Computed values

## HfPdFeGa (space group F-43m)
PBEsol+SOC results
remark: not the ground state
net spin moment: 0.24 μB per atom

## intermetallic AgAuNiSn (space group P3m1, No. 156), at a pressure of 10 GPa
HSE06 results
D(E) averaged from about 0.2 eV below to about 0.2 eV above EF: 0.269 states/eV per atom

## intermetallic CoAg₄Cu₃ (space group Pm, No. 6)
EAM (force field) results
Hill shear modulus: 32.62 GPa
Hill Young's modulus EH: 89.75 GPa
Poisson's ratio (Voigt–Reuss–Hill average): 0.376
aggregate compressional wave velocity VP: 4.134 km/s
polycrystalline shear wave velocity: 1.844 km/s
θD from elastic constants: 252.7 K

## B₂NP (space group P3m1, No. 156)
r2SCAN results
remark: doubtful: it includes the strain energy of another functional's geometry
E_f: 0.04 eV atom⁻¹

## lutetium hafnium nitride Lu₅HfN₆ (space group C2/m, No. 12)
r2SCAN results
volume: 12.9 Å³ per atom

## C₄H₁₀N₁₂O₈ (space group C2/c, No. 15), at a pressure of 6 GPa
PBEsol+D3(BJ) results
harmonic mean of the directional hole effective masses: 1.984 m₀

## C₅H₃Cl₂HgI₂As (space group C2/c, No. 15)
MACE-MPA-0+D3(BJ) (machine-learned potential) results
Hill shear modulus: 4.75 GPa
Hill Young's modulus EH: 12.41 GPa
Poisson's ratio (Voigt–Reuss–Hill average): 0.307

## Ga₄SeS₃ (space group C2/m, No. 12), C2/m ordering, 44% unlike pairs
r2SCAN+D3(BJ) results
total-energy difference E − E(ordered Cm): -1.225 meV/atom

## C₁₃P₂ (space group R-3m, No. 166)
PBEsol results
volume: 7.1 Å³ per atom

## calcium strontium zirconium oxide CaSrZr₂O₆ (space group I-42m, No. 121), at a pressure of 4 GPa
evGW@r2SCAN results
calculated VBM–CBM gap: 6.37 eV

## Rb2LiScH6 (space group Fm-3m)
MACE-MPA-0 (machine-learned potential) results
volume: 15.1 Å³ per atom

## tin silicide SnSi₅ (space group P2/c, No. 13)
r2SCAN results
harmonic mean of the directional hole effective masses: 0.185 m₀